Simulation summary

Within MACE-MPA-0 (machine-learned potential), SrMg3La2 (space group #123) (remark: without LO-TO splitting) is found to have an ω_max(Γ) of 194 cm^-1.
Within PET-MAD-S 1.6 (machine-learned potential), Sr3YZn4 (space group #123) (remark: without LO-TO splitting) is found to have an ω_max(Γ) of 134 cm^-1.
Sc4HfRu (space group #123) was studied in DFT (PBEsol) (remark: without LO-TO splitting), where its ω_max(Γ) equals 289 cm^-1.
Within PET-OMAD-S (machine-learned potential), Ti4CSb2 (space group #139) (remark: without LO-TO splitting) is found to have an ω_max(Γ) of 708 cm^-1.
Within SevenNet-0+D3(BJ) (machine-learned potential), BiInSb2Te6 (space group #6) (remark: without LO-TO splitting) is found to have an ω_max(Γ) of 155 cm^-1.
Within PET-MAD-S 1.6 (machine-learned potential), MgZn4S4Te (space group #160) (remark: without LO-TO splitting) is found to have an ω_max(Γ) of 385 cm^-1.
Within PET-MAD-S 1.6 (machine-learned potential), Ba2MgB2S6 (space group #12) (remark: without LO-TO splitting) is found to have an ω_max(Γ) of 840 cm^-1.
Cu2SiSe4 (space group #121) was studied in PET-OMat-S (machine-learned potential) (remark: without LO-TO splitting), where its ω_max(Γ) equals 381 cm^-1.
Within DFT (PBEsol), Ca2Pd2Au3 (space group #12) (remark: without LO-TO splitting) is found to have an ω_max(Γ) of 206 cm^-1.
Pd2NiTe6 (space group #162) was studied in PET-OMat-S (machine-learned potential) (remark: without LO-TO splitting), where its ω_max(Γ) equals 202 cm^-1.
Within PET-OMat-S (machine-learned potential), MgZnSe2 (space group #122) (remark: without LO-TO splitting) is found to have an ω_max(Γ) of 284 cm^-1.
Within DFT (PBEsol), MgLa2NbO6 (space group #148) (remark: without LO-TO splitting) is found to have an ω_max(Γ) of 703 cm^-1.